Computed values

With Boltzmann equation in r2SCAN+rVV10, with Mg's mass set to 72, we obtain for Mg2TeSe (space group R3m) (temperature: 300, mass of: Mg, mass: 72.0) a mean lattice thermal conductivity at 300 K by the Boltzmann equation in r2SCAN, with one element's mass changed of 8.59 W/(m K), a lattice thermal conductivity in its best direction at 300 K by the Boltzmann equation in r2SCAN, with one element's mass changed of 9.13 W/(m K), a lattice thermal conductivity in its worst direction at 300 K by the Boltzmann equation in r2SCAN, with one element's mass changed of 7.53 W/(m K), a ratio of the best direction's lattice thermal conductivity to the worst's at 300 K by the Boltzmann equation in r2SCAN, with one element's mass changed of 1.21, a mean lattice thermal conductivity with one isotope of each element at 300 K by the Boltzmann equation in r2SCAN, with one element's mass changed of 8.97 W/(m K) and a mean width of the phonons, as a share of their frequency, at 300 K by the Boltzmann equation in r2SCAN, with one element's mass changed of 0.99 %.